DFT results

reaction Mo((CH3)3CN)2(N(CH3)2)2* → Mo((CH3)3CN)(N(CH3)2)2* + (CH3)3CN* on Mo(110) precovered with 9.1 O per nm², lateral cell area: 1.75 nm²
functional: harmonic transition-state theory on rev-vdW-DF2
remark: this method missed its lab check on clean surfaces' barriers
log10 kb (s⁻¹ per site, unit coverages) at 300 °C: -13.2
log10 of the reactive sticking coefficient at 300 °C, neglecting site blocking by the layer: 0.0